Calculated properties

crystal, space group, functional, result
AmRa2B6O12, #148, r²SCAN, average Ra Bader charge 1.72 e; average Am Bader charge 1.68 e; average B Bader charge 2.41 e; average O Bader charge -1.63 e
Fe7Ni, Im-3m, r²SCAN, "CIE 1976 lightness 79; CIELAB red-green coordinate a* 0.00; yellowness (b*) 4; CIE 1976 a,b chroma 4"
K3Sr2SbO6, C2/m, r²SCAN, size of the Sb NMR quadrupolar coupling C_Q 14.4 MHz; highest ν_NQR(Sb) 4.12 MHz
Ga3PtY3, #12, r²SCAN, Pt–Ga nearest-neighbor distance 2.53 Å; d_NN(Ga–Ga) 2.58 Å; Y–Ga nearest-neighbor distance 3.02 Å; Y–Pt nearest-neighbor distance 3.05 Å
IrZr2As, #11, r²SCAN, stiffness coefficient c11 271 GPa; stiffness coefficient c12 126 GPa; stiffness coefficient c13 99.2 GPa; stiffness coefficient c22 236 GPa; stiffness coefficient c23 114 GPa; stiffness coefficient c33 205 GPa
WY2Ba3O9, #71, r2SCAN+SOC, SOC-induced valence-band spin splitting 0.00 meV; coefficient α of the SOC-induced valence-band spin splitting 0.00 eV Å; CB spin splitting 0.00 meV; spin-splitting coefficient α for conduction electrons 0.00 eV Å
Ir2V2Ca, #139, r²SCAN, bulk modulus K 147 GPa
Zn2Pt3Sr, #191, r²SCAN, average Sr Bader charge 1.45 e; average Pt Bader charge -0.79 e; average Zn Bader charge 0.45 e